We ran DFT-PBEsol on the silver indium chloride AgInCl4 (No. 82) (P = 1.5 GPa) and found that its ε(0) is 6. We ran HSE06+D3(BJ) on the hafnium titanium selenide Hf2TiSe6 (No. 148) ((0001) biaxial strain, ε = -1.5%) and found that its calculated lowest direct band-gap energy E_dir is 1.230 eV, its E_strained − E_unstrained is 5.162 meV/atom and its half-trace of the in-plane stress tensor (compression negative) is -2.493 GPa.